## free-standing (001) slab of monoclinic (P21/c) Hf₀.₅Zr₀.₅O₂ with 6 cation layers, alternating planes of hafnium and zirconium, subjected to a biaxial strain of +3%, pristine surfaces
HSE06 on r2SCAN+rVV10 geometries results
remark: not checked against measurements; the k-mesh can miss a band edge
electron affinity measured from the bulk E_C to the mean of the two surface vacuum levels: 2.85 eV

## freestanding (111)-oriented film of cubic ZrO₂ (P4̄3m, 5 cation layers thick), at +1.5% biaxial strain, bare, held to its symmetry
r2SCAN+rVV10 results
remark: not checked against measurements; keeps its phase only while its symmetry is held; the k-mesh can miss a band edge
electron affinity from the bulk band edge for the surface with the higher vacuum level: 2.95 eV
depth of the bulk conduction band minimum below vacuum on the lower-vacuum-level side: 2.87 eV

## a free-standing (101) film of 8 cation layers cut from polar orthorhombic (Pca21) HfO2, polar axis c, with 1 × (OH⁻ added on the positive face and H⁺ added on the negative face) per 36 Å² cell
HSE06 on r2SCAN+rVV10 geometries results
remark: not checked against measurements; sensitive to the arrangement of H; the k-mesh can miss a band edge
bulk-based EA of the positively polarized surface: 1.02 eV
EA (bulk band edge, negative polar face): 0.74 eV